First-principles data

Task: estimate the optB88-vdW//r2SCAN+rVV10 result for the reaction Si(OH)(OtBu)3 → C12H27O4Si* + H* (by O-H scission; Si(OH)(OtBu)3 = tris(tert-butoxy)(hydroxy)silane) at a full inhibitor layer of (dimethylamino)trimethylsilane (bound by SiMe3(NMe2) → SiC5H14N* + ½ H2; 1.9 per nm²), less one molecule per cell, on clean Ru(0001) (1.57 nm² cell) (remark: not checked against measurements).
Answer: reaction energy (from the separated reactants to the adsorbed products) -1.56 eV

Task: estimate the transition-state theory on r2SCAN+rVV10 result for the reaction MoCl5 → MoCl4* + Cl* at a full inhibitor layer of benzoic acid (bound by PhCOOH → C7H5O2* + ½ H2; 5.6 per nm²), less one molecule per cell, on pristine (100) surface of TiN (1.78 nm² cell, gas at 10 Pa) (remark: not checked against measurements; each molecule is taken to wait as the bound ion; from a constrained structure, not a true saddle; the adsorbed precursor is ionized, so this holds only at about one per cell; the top may be a constrained point on the way into the layer; with estimated vibrations).
Answer: log10 of the net rate per site in s⁻¹, ignoring competing reactions (250 °C) -18.8, log10 of the net rate per site in s⁻¹, ignoring competing reactions (400 °C) -12.1 and log10 of the net rate per site in s⁻¹, ignoring competing reactions (550 °C) -8.9

Q: What does r2SCAN+rVV10 give for the reaction Si-H* + MoCl5 → Si-Cl* + MoHCl4 on NH$_2$/H-terminated Si(100)-(2×1) (one of each per dimer, all NH$_2$ on the same side of the dimer row) (1.18 nm² cell) (remark: not checked against measurements)?
A: The reaction energy (from the separated reactants to the adsorbed products) is -0.89 eV, the reaction energy (from the separated reactants to the separated products) is -0.28 eV and the desorption energy of the gaseous product is 0.61 eV.

Q: What does r2SCAN+rVV10 give for the reaction C2H5S2* + H* → ethanedithiol at a full inhibitor layer of 1,2-ethanedithiol (bound by ethanedithiol + NH2* → C2H5S2* + NH3; 3.4 per nm²) on a-Si$_3$N$_4$ slab terminated by NH$_2$ (4.3 nm⁻²) and NH (4.3 nm⁻²) (1.16 nm² cell) (remark: this method missed its lab check on layers' densities and losses; its edge-sharing tetrahedra may be unusually reactive; one patch of a glass that a learned potential made; the adsorbed product is no minimum; the reference surface relaxed to a lower form; the slab has a lower form)?
A: The reaction energy (to the adsorbed products) is 2.93 eV and the desorption energy of the gaseous product is 0.59 eV.

Q: What does transition-state theory on r2SCAN+rVV10 give for the reaction MoCl5 → MoCl4* + Cl* on Ge(100)-(2×1):H with one H per dimer atom (1.28 nm² cell, gas at 10 Pa) (remark: this method missed its lab check on sticking probabilities; a lower path may exist; an electron probably moves on adsorption; with estimated vibrations)?
A: The log10 of the prefactor of the reaction from the adsorbed state in s⁻¹ (250 °C) is 13.1 and the log10 of the rate constant of the reaction from the adsorbed state in s⁻¹ (250 °C) is 2.9.

Q: What does transition-state theory on rev-vdW-DF2//r2SCAN+rVV10 give for the reaction C12H28NSi* + H2 → SiMe2(nOct)(NMe2) + H* at a full inhibitor layer of (dimethylamino)dimethyl(octyl)silane (bound by SiMe2(nOct)(NMe2) → SiC12H28N* + ½ H2; 1.3 per nm²) on bare Cu(111) (1.48 nm² cell, gas at 10 Pa) (remark: r2SCAN+rVV10 missed its lab check on layers' densities and losses; crowded by its periodic images)?
A: The log10 of the net rate per site in s⁻¹, ignoring competing reactions (150 °C) is -3.5, the log10 of the net rate per site in s⁻¹, ignoring competing reactions (250 °C) is -2.2, the log10 of the net rate per site in s⁻¹, ignoring competing reactions (350 °C) is -1.4 and the log10 of the net rate per site in s⁻¹, ignoring competing reactions (450 °C) is -0.7.

Q: What does transition-state theory on optB88-vdW//r2SCAN+rVV10 give for the reaction MoO2Cl2 → MoO2Cl* + Cl* at a full inhibitor layer of aniline (bound by aniline → C6H6N* + H*; 1.7 per nm²), less one molecule per cell, on clean a-HfO$_2$ surface (1.19 nm² cell, gas at 10 Pa) (remark: not checked against measurements; an upper limit; one patch of a glass that a learned potential made; the reference layer relaxed to a lower form; with estimated vibrations)?
A: The log10 of the reaction probability per collision (400 °C) is 0.0.

Task: estimate the transition-state theory on rev-vdW-DF2//r2SCAN+rVV10 result for MoCl5 adsorbed on a full inhibitor layer of butanal (bound by butanal → C4H7O* + ½ H2; 4.0 per nm²), less one molecule per cell, on clean W(110) (1.48 nm² cell) (remark: not checked against measurements; the inhibitors move aside, over an unknown barrier; with estimated vibrations).
Answer: Arrhenius activation energy of molecular desorption (400 °C) 3.97 eV, log10 of the rate constant of molecular desorption in s⁻¹ (250 °C) -19.6, log10 of the rate constant of molecular desorption in s⁻¹ (400 °C) -11.1 and log10 of the rate constant of molecular desorption in s⁻¹ (550 °C) -5.7

Q: What does transition-state theory on r2SCAN+rVV10 give for the reaction O-H* + Ru(EtCp)2 → O-Ru(EtCp)* + EtCpH (Ru(EtCp)2 = bis(ethylcyclopentadienyl)ruthenium) at a full inhibitor layer of acetic acid (bound by AcOH + OH* → C2H3O2* + H2O; 3.4 per nm²), less one molecule per cell, on amorphous SiO$_2$ with 4.1 OH/nm² (1.45 nm² cell, gas at 10 Pa) (remark: not checked against measurements; one patch of a glass that a learned potential made; the slab has a lower form; with estimated vibrations)?
A: The log10 of the rate constant of desorption of the gaseous product in s⁻¹ (250 °C) is 9.0.

Q: What does transition-state theory on optB88-vdW//r2SCAN+rVV10 give for the reaction O-H* + AlMe2(OiPr) → O-AlMe2* + iPrOH (AlMe2(OiPr) = isopropoxodimethylaluminium) at a full inhibitor layer of (dimethylamino)trimethylsilane (bound by SiMe3(NMe2) + H* → SiC3H9* + C2H7N; 2.7 per nm²) on amorphous Al$_2$O$_3$ with 7.2 OH/nm² (1.11 nm² cell, gas at 10 Pa) (remark: not checked against measurements; one patch of a glass that a learned potential made; the slab has a lower form; the top may be a constrained point on the way into the layer; with estimated vibrations)?
A: The log10 of the rate constant of the reaction from the adsorbed state in s⁻¹ (250 °C) is 3.2, the log10 of the reverse rate constant in s⁻¹ (250 °C) is 3.2 and the log10 of the reaction probability per collision (250 °C) is -5.7.

Task: estimate the transition-state theory on rev-vdW-DF2//r2SCAN+rVV10 result for HfCl4 adsorbed on a full inhibitor layer of butylphosphonic acid (bound by BuPO3H2 → PC4H10O3* + H*; 2.8 per nm²), less one molecule per cell, on wurtzite CoO(0001) with 5.7 bridging OH per nm² (a model of cobalt's native oxide) (1.40 nm² cell, gas at 10 Pa) (remark: not checked against measurements; this method nearly closes the oxide's gap; with estimated vibrations).
Answer: log10 of the equilibrium fractional coverage by the intact molecule, ignoring reactions (250 °C) 0.0

Task: estimate the transition-state theory on optB88-vdW//r2SCAN+rVV10 result for the reaction C2H5* + H2 → C2H6 + H* at a full inhibitor layer of iodoethane (bound by EtI → C2H5* + I*; 2.6 per nm²) on bare Mo(110) (1.54 nm² cell, gas at 10 Pa) (remark: r2SCAN+rVV10 missed its lab check on layers' densities and losses; a lower path may exist; the saddle may be that of another motion).
Answer: Arrhenius activation energy of the reaction from the adsorbed state (250 °C) 0.57 eV, log10 of the rate constant of the reaction from the adsorbed state in s⁻¹ (250 °C) 4.3, log10 of the reverse rate constant in s⁻¹ (250 °C) -1.1 and log10 of the reaction probability per collision (250 °C) -7.5